Simulation summary

r2SCAN meta-GGA gives Co3 Rh1 Si2 (P2_1/m) a magnetic moment per atom of 0.5 μ_B/atom.
r2SCAN+U predicts that Hf2 Mn1 N1 O5 Sc1 (P31m) (remark: the magnetic order is undecided) has a magnetic moment per atom of 0.2 μ_B/atom.
r2SCAN meta-GGA gives Ti3Ta3N5 (P63mc) a magnetic moment per atom of 0.0 μ_B/atom.
r2SCAN+U predicts that PrEuTiO4 (Cc) (remark: 4f moments left out) has a magnetic moment per atom of 1.1 μ_B/atom.
HSE06 hybrid DFT predicts that Cu1 K2 O2 (Immm) has a magnetic moment per atom of 0.0 μ_B/atom.
r2SCAN+rVV10 predicts that Tm2GeTe4 (P2/c) (remark: 4f moments left out) has a magnetic moment per atom of 0.0 μ_B/atom.
r2SCAN meta-GGA predicts that Mg2MoO5 (I4/mmm) has a magnetic moment per atom of 0.0 μ_B/atom.
r2SCAN+rVV10 predicts that SiSe3 (Cmce) has a magnetic moment per atom of 0.0 μ_B/atom.